{"formula": "Ta2Cr3Ru", "sg": "#166", "xc": "r²SCAN", "cell volume per atom [Å^3/atom]": 14.0}
{"formula": "HfTiFe3Sb2", "sg": "Cm", "case": "Cm order", "xc": "HSE06", "cell volume per atom [Å^3/atom]": 15.1}
{"formula": "Ti2TaMoC3", "sg": "P-1", "case": "+0.5% biaxial strain in the (010) plane", "xc": "r²SCAN", "cell volume per atom [Å^3/atom]": 11.8}
{"formula": "TaAu3", "sg": "#59", "xc": "PBEsol", "cell volume per atom [Å^3/atom]": 16.9}
{"formula": "Hf2FePtSb2", "sg": "#122", "xc": "r2SCAN+rVV10", "cell volume per atom [Å^3/atom]": 19.7}
{"formula": "Ag7Cu", "sg": "#166", "xc": "PBEsol", "cell volume per atom [Å^3/atom]": 16.0}
{"formula": "K3GaH2F4", "sg": "C2/m", "xc": "r²SCAN", "cell volume per atom [Å^3/atom]": 15.8}
{"formula": "TiCoCu", "sg": "#107", "case": "biaxially strained by +2.4% in the (001) plane", "xc": "EAM (force field)", "remark": "doubtful: it relaxed to a cell whose proportions differ from the given one's by over 8%", "cell volume per atom [Å^3/atom]": 13.6}